Simulation summary

With ωB97X-D3(BJ), we obtain for the transition state for the abstraction channel leading to AlF2 + GeH3F in the gas-phase reaction of AlF3 with GeH3 (doublet path) a length of the Al-F bond being cleaved of 1.88 angstrom, a MBO of the breaking Al–F bond of 0.48, a bond-forming Ge···F distance of 1.87 angstrom and a Ge–F Mayer bond order (forming bond) of 0.57.
With ωB97M-V//ωB97X-D3(BJ), we obtain for the ion-pair process e⁻ + Cr(C2H4)(CO)5 → [Cr(CO)5]⁻ + [C2H4]⁺ + e⁻ (gas phase) (remark: not checked against measurements) a thermodynamic threshold (T = 0 K) of 9.46 eV.
With transition-state theory on PBEsol, we obtain for an In monomer on Pd(111) (remark: the same calculation in r2SCAN+rVV10 missed its lab check on barriers; only a scale, as the barrier is under 3 kT) a Γ_hop per path in the easiest direction at 250 °C of 1.5e+11 s⁻¹ and a Γ_hop per path in the easiest direction at 400 °C of 2.4e+11 s⁻¹.
Calculations on Au on the Ga site in beta-Ga2O3 (on the Ga site with 6 O neighbours at a mean 2.00 Å, net spin 0 μB at charge +2 and 1 μB at charge +1) with DD-r²SCAN yield a mass-weighted structural difference ΔQ = (Σ mi ΔR_i²)^½ between charge states +2 and +1 of 2.20 amu^½ Å and a maximum ionic displacement between the +2 and +1 charge states of 0.24 angstrom.
Calculations on lattice diffusion of Bi in Cu with RPBE (remark: the same calculation in r2SCAN missed its lab check) yield a total activation energy for diffusion of 1.27 eV.
With PBEsol ΔSCF on r²SCAN geometries, we obtain for Al on La's site next to Y on La's site in hexagonal La2O3 (P-3m1) (charge 0, atom: Y with 7 O at 2.20 to 2.77 Å and 1 Al at 3.22 Å, part of the defect) (remark: such values missed their lab check, which had only other elements) an Y 3d core-level binding energy shift relative to substitutional Y on the La site in charge state 0 of 0.03 eV.
With G0W0@ωB97X-D3(BJ)//ωB97X-D3(BJ), we obtain for gaseous TaBr2 (name: tantalum dibromide) (remark: not checked against measurements; a ground state's spin is unsure) a binding energy of occupied level 1, counted from the highest, with levels of like energy grouped of 8.0 eV, a binding energy of occupied level 2, counted from the highest, with levels of like energy grouped of 8.9 eV, a binding energy of occupied level 3, counted from the highest, with levels of like energy grouped of 11.2 eV, a binding energy of occupied level 4, counted from the highest, with levels of like energy grouped of 11.6 eV, a binding energy of occupied level 5, counted from the highest, with levels of like energy grouped of 11.6 eV and a binding energy of occupied level 6, counted from the highest, with levels of like energy grouped of 13.4 eV.
With rev-vdW-DF2, we obtain for the band of the W-C stretch of CH bonded to two C and W (mixed with the skeletal bend at CH bonded to two C and two W; skeletal bend at CH bonded to two C and W; the lower in wavenumber of 2 such; one mode per cell) at the reacting site after the step aniline → NHPh* + H* (aniline dissociates at a bond to H) on bare W(110) surface (1.1 nm² cell) (remark: the product may have lower forms) an average length of the stretching bonds of 2.250 angstrom.
Calculations on the etch step (*N)(*O)2Si(OH) + H2O(g) + H2O(g) → (*O)2Si(OH)2 + *NH + H2O(g) (H2O breaking the Si-N back bond, with a second H2O as the proton's relay) on amorphous Si2N2O with surface concentrations [NH2] = 1.7 nm⁻², [OH] = 3.4 nm⁻² and [NH] = 3.4 nm⁻² (at the Si that starts bonded to O at 1.62, O at 1.63, O at 1.63 and N at 1.71 Å, whose 1.71 Å bond breaks, 1.18 nm² cell) with r²SCAN+rVV10 (remark: one patch of a glass that a learned potential made; one site of one small amorphous model; the surface is metastable, as it has a lower form) yield a Hirshfeld atomic charge q(Si) of the reacting atom at the TS of 0.54 e.
Calculations on ZrO2 with the monoclinic P21/c structure, Pr acceptors on 18.8% of the cation sublattice, O-site vacancies (4.69%) providing charge compensation (stress-free, one quasi-random Zr26Pr6O61 cell) with r2SCAN yield a mean static dielectric constant at fixed strain of 21.2, a smallest eigenvalue of the static εr tensor at zero strain change of 18.6, an intermediate principal value of the clamped static dielectric tensor of 21.7 and a greatest principal value of the static relative permittivity tensor at zero strain change of 23.5.
With r²SCAN+rVV10, we obtain for the removal of one surface atom as HfBr4(g) on initially bare monoclinic HfO2(-111), after adsorbing 10.7 HBr per nm² (1.31 nm² cell) (remark: not checked against measurements; a rebuilt layer, which a real surface needn't reach; an upper bound) an energy of removal at the most favourable site found, using surface ligands where any are needed of 3.82 eV.
Calculations on Ag on Zn's site next to F on O's site in wurtzite ZnO (P63mc) (charge +1, spin 1/2, about Cs symmetry, nucleus: F with 3 Zn at 2.08 to 2.11 Å, part of the defect, 2.58 Å from the atom with the most spin) with PBEsol on HSE06 geometries (remark: in a test radical the isotropic part was over 25% off the all-electron value) yield a ¹⁹F isotropic hyperfine interaction A_iso of -4.95 MHz and a ¹⁹F axial hyperfine parameter (A∥ − a_iso)/2 of 3.45 MHz.
With rev-vdW-DF2, we obtain for the saddle point for N migration into the Si-terminated (10-12) surface of NbSi2 (the most weakly bound atom of an adsorbed layer of 4.9 N atoms/nm² (5 per cell), with the others left on the surface, between its most stable site on the surface and that up to 2.15 Å deep) a perpendicular height of nitrogen measured from the outermost atoms of the clean surface of 0.04 angstrom, a shortest N–Si distance of 1.75 angstrom, a shortest N–Nb distance of 1.86 angstrom, a distance between N and its nearest N neighbour in the adsorbed layer of 2.60 angstrom and a N Bader charge of -1.43 e.
Calculations on a single indium adatom on 4H-SiC(0001) bearing one H on each top Si atom with transition-state theory on r²SCAN+rVV10 (remark: this method missed its lab check on barriers; may depend on the cell and k-mesh; only a scale, as the barrier is under 3 kT) yield a Γ_hop per path in the easiest direction at 25 °C of 2.7e+11 s⁻¹, a Γ_hop per path in the easiest direction at 100 °C of 3.3e+11 s⁻¹, a Γ_hop per path in the easiest direction at 250 °C of 4.1e+11 s⁻¹ and a Γ_hop per path in the easiest direction at 400 °C of 4.7e+11 s⁻¹.
With PBE0-D3(BJ)//ωB97X-D3(BJ), we obtain for the reaction of MoI4 with N2H4 to form Mo(NH2NH)I3 and HI in the gas phase (remark: the same calculation in ωB97M-V missed its lab check on activation energies; the saddle lies below the separated products) an enthalpic barrier at 298 K from infinitely separated reactants along the triplet reaction path of -21.3 kJ mol⁻¹.
With r2SCAN, we obtain for an O atom (bonded to 2 In, 1 Ga and 1 Zn; to 1 In, 1 Ga and 1 Zn without the defect; 3.05 Å from the defect) at an O vacancy holding one H (charge -1; as H on metal; the missing O was bonded to 2 In and 1 Ga; nearest metals Zn at 1.6 Å, Ga at 1.7 Å, In at 2.3 Å, In at 2.5 Å and In at 3.7 Å) in amorphous In-Ga-Zn oxide (In:Ga:Zn = 1:2:1) (remark: not checked against measurements; a learned potential made the glass; metals trap two of the electrons, and in HSE06 such forms are almost never as stable as charge +1; without the cell's charged background, about 0.2 eV higher per unit of positive charge; with the core hole its sign may differ) a ΔEB(O 1s, initial state) with respect to the pristine-film O average of 0.28 eV and an initial-state O 1s core-level shift (CLS) from the same atom's binding energy in the pristine structure of 0.43 eV.
With optB88-vdW on rev-vdW-DF2 geometries, we obtain for an ordered monolayer of the alkyne C14H26 (R-C≡CH → RCC* + ½ H2, R = dodecyl) on bare Rh(111) (remark: not checked against measurements; a small difference, which magnifies errors) an incremental reaction energy per added molecule (4.02 → 4.60 nm⁻², negative if exothermic) of -3.1 eV and an incremental reaction energy per added molecule (4.60 → 5.36 nm⁻², negative if exothermic) of -2.3 eV.
With r2SCAN, we obtain for an O atom (of a hydroxyl; neighbours In at 2.16 Å (which has 6 O), In at 2.17 Å (5 O), In at 2.33 Å (5 O); H at 0.990 Å; 0.99 Å from the defect) at interstitial H (charge +1; as a hydroxyl; nearest metals In at 2.6 Å, In at 2.6 Å, In at 2.7 Å, Zn at 2.8 Å and Zn at 2.9 Å) in amorphous indium zinc oxide with an atomic In:Zn ratio of 2:1 (remark: such values missed their lab check; a learned potential made the glass) a ¹⁷O C_Q of -5.28 MHz and a quadrupole asymmetry parameter η of 0.38.
With ωB97M-V/SMD//B3LYP-D4 with 12 explicit outer waters and a learned potential's vibrations, we obtain for the aqueous conversion of [Hf(C7H4O3)(OH)2(H2O)3] (capped trigonal prismatic, singlet, ligand bound by 1 carboxyl O and 1 phenolic O) to [Hf(C7H4O3)(OH)2(H2O)2] (octahedral, singlet, ligand bound by 1 carboxyl O and 1 phenolic O) (balanced by liquid water; ligand, in any protonation state: salicylate) (remark: not checked against measurements; unsure by about 10 kJ/mol) a Gibbs energy change under standard-state conditions at 25 °C of 1.0 kJ mol⁻¹.
Calculations on an O atom (bonded to 3 In and 1 Ga; 2.86 Å from the defect) at an O vacancy holding one H (charge -1; as H on metal; the missing O was bonded to 2 In and 1 Ga; nearest metals Ga at 1.7 Å, In at 1.8 Å, In at 2.2 Å, Ga at 3.1 Å and Ga at 3.4 Å) in non-crystalline In–Ga–Zn oxide with [In]:[Ga]:[Zn] = 3:2:1 with r2SCAN (remark: not checked against measurements; a learned potential made the glass; it may ionize in a larger cell; metals trap two of the electrons, and in HSE06 such forms are almost never as stable as charge +1; without the cell's charged background, about 0.2 eV higher per unit of positive charge; with the core hole its sign may differ) yield a ΔEB(O 1s, initial state) with respect to the pristine-film O average of -0.23 eV and an initial-state O 1s core-level shift (CLS) from the same atom's binding energy in the pristine structure of 0.01 eV.
Calculations on one excess Pd atom in cubic HfC (Fm-3m, no. 225) (having taken the site of one C, which it pushed off) with r2SCAN yield a Bader charge on Pd of -1.01 e, a local magnetic moment on Pd of 0 Bohr magnetons, a defect relaxation volume of 21.3 Å³, a shortest palladium-carbon distance of 2.15 angstrom and a shortest palladium-hafnium distance of 2.53 angstrom.
With harmonic transition-state theory on r²SCAN+rVV10//rev-vdW-DF2, we obtain for the reaction Mo((CH3)3CN)2(N(CH3)2)2* → Mo((CH3)3CN)2(CH3NCH2)(N(CH3)2)* + H* on Mo(321) precovered with 1.8 (CH3)3CN per nm² (1.67 nm² cell) (remark: the same calculation in rev-vdW-DF2 missed its lab check on clean surfaces' barriers; may be too fast, as any rise to the separated fragments isn't counted) a base-10 logarithm of the reaction probability per incident gas molecule at 300 °C, if not blocked by the layer of 0.0.
With r²SCAN ΔSCF, we obtain for non-crystalline In–Ga–Zn oxide with [In]:[Ga]:[Zn] = 1:1:2 (defect-free) (remark: such values missed their lab check; a learned potential made the glass) a change in the mean O 1s − In 3d binding-energy difference relative to crystalline In2O3, highest of 8 quenched samples of 0.22 eV, a 1σ dispersion over 8 quenched configurations of the change in the site-averaged BE difference, O 1s minus In 3d of 0.04 eV, a sample-averaged shift (8 quenched samples) in the mean O 1s minus Zn 2p binding-energy difference, referenced to crystalline ZnO of -0.37 eV, a shift in mean EB(O 1s) − EB(Zn 2p) with respect to crystalline ZnO, lowest of 8 quenched samples of -0.50 eV, a change in the mean O 1s − Zn 2p binding-energy difference relative to crystalline ZnO, highest of 8 quenched samples of -0.32 eV and a 1σ dispersion over 8 quenched configurations of the change in the site-averaged BE difference, O 1s minus Zn 2p of 0.06 eV.
With DD-r²SCAN, we obtain for Os on the Cd site in CdTe (net spin 1 μB at charge +1 and 2 μB at charge 0) (remark: the spin is unsure; such values missed their lab check) a structural relaxation energy of the q = +1 state from the atomic positions of the q = 0 state of 0.27 eV, a HR factor, q = +1, starting at the q = 0 geometry of 41, an accepting-mode phonon energy ħΩ for charge state +1, along the +1/0 configuration coordinate of 6 meV, a structural relaxation energy of the q = 0 state from the atomic positions of the q = +1 state of 0.25 eV, a HR factor, q = 0, starting at the q = +1 geometry of 37 and an accepting-mode phonon energy ħΩ for charge state 0, along the +1/0 configuration coordinate of 6 meV.